Calculated properties

Q: What does GGA-PBEsol give for ordered Si0.5Sn0.5 (Cm) (+2% biaxial strain in the (010) plane)?
A: The longest Si–X distance (X = first-shell neighbor) is 2.737 Å and the perpendicular strain ε⊥ along the (010) normal is -1.269 %.

Task: estimate the r2SCAN meta-GGA result for Si5C3 (Cm) (-1.6% biaxial strain in the (001) plane).
Answer: longest Si–X distance (X = first-shell neighbor) 2.264 Å and perpendicular strain ε⊥ along the (001) normal 1.097 %

Task: estimate the GGA-PBE result for Pd3Co5Si8 (Cm) (+1% uniaxial strain along [100]).
Answer: longest Si–X distance (X = first-shell neighbor) 2.695 Å and average Poisson strain -0.358 %

Task: estimate the GGA-PBE result for Ge4Si (C2/m) (+0.8% biaxial strain in the (100) plane).
Answer: longest Si–X distance (X = first-shell neighbor) 2.460 Å and perpendicular strain ε⊥ along the (100) normal -0.359 %

Task: estimate the DFT-LDA result for ordered Zr0.5Ti0.5Si2 (Amm2) (-1.2% biaxial strain in the (100) plane).
Answer: longest Si–X distance (X = first-shell neighbor) 3.052 Å and perpendicular strain ε⊥ along the (100) normal 0.684 %

Task: estimate the GGA-PBEsol result for GeSi2N4 (Pm) (at 4.5 GPa).
Answer: longest Si–X distance (X = first-shell neighbor) 1.762 Å and volume strain εV -1.922 %

Q: What does DFT-LDA give for GeSi3O8 (C2) (+2% biaxial strain in the (100) plane)?
A: The longest Si–X distance (X = first-shell neighbor) is 1.619 Å and the perpendicular strain ε⊥ along the (100) normal is -0.014 %.

Task: estimate the DFT-LDA result for ordered Ge0.75Si0.25 (C2/m) (+3% uniaxial strain along [001]).
Answer: longest Si–X distance (X = first-shell neighbor) 2.435 Å and average Poisson strain -0.573 %

Q: What does GGA-PBE give for ordered Sn0.5Si0.5O2 (Cmmm) (+3% biaxial strain in the (010) plane)?
A: The longest Si–X distance (X = first-shell neighbor) is 1.913 Å and the perpendicular strain ε⊥ along the (010) normal is -0.599 %.

Q: What does GGA-PBE give for HfMoCo2Si2 (Pmc21) (+1.5% biaxial strain in the (001) plane)?
A: The longest Si–X distance (X = first-shell neighbor) is 2.736 Å and the perpendicular strain ε⊥ along the (001) normal is -1.206 %.

Task: estimate the GGA-PBEsol result for Sn2Si3 (Imm2) (-1% biaxial strain in the (100) plane).
Answer: longest Si–X distance (X = first-shell neighbor) 2.582 Å and perpendicular strain ε⊥ along the (100) normal 0.609 %

Task: estimate the GGA-PBE result for ordered Hf0.5Ti0.5Si2 (Amm2) (+0.75% uniaxial strain along [100]).
Answer: longest Si–X distance (X = first-shell neighbor) 2.797 Å and average Poisson strain -0.212 %

Task: estimate the r2SCAN meta-GGA result for ordered Sn0.25Si0.25Ge0.5O2 (P-1).
Answer: longest Si–X distance (X = first-shell neighbor) 1.850 Å

Q: What does GGA-PBEsol give for C54 titanium disilicide (+1.5% uniaxial strain along [010])?
A: The longest Si–X distance (X = first-shell neighbor) is 2.793 Å and the average Poisson strain is -0.091 %.

Q: What does r2SCAN meta-GGA give for WMo2Si6 (C222) (-1.6% uniaxial strain along [001])?
A: The longest Si–X distance (X = first-shell neighbor) is 2.692 Å and the average Poisson strain is 0.432 %.

Task: estimate the GGA-PBE result for RuCoNi2Si8 (Cmmm) (at 12 GPa).
Answer: longest Si–X distance (X = first-shell neighbor) 2.886 Å and volume strain εV -6.385 %